DFT results

PBEsol ΔSCF on r2SCAN+rVV10 geometries gives a surface Al atom (bonded to 3 O, and to F of the adsorbate; 0.2 Å below the adsorbate-free surface's top heavy atom) beside intact adsorbed WF6 on bare amorphous Al$_{2}$O$_{3}$ substrate (areal coverage of 0.90 per square nanometer) (remark: its lab check passed, but had no case like this; one small patch, and a learned potential made the glass; partly dissociated, with a bond stretched by over 18%; at best metastable, as a reacted form is lower) a core-level Al 2p3/2 binding-energy shift (relative to the substrate's own line) of 0.44 eV.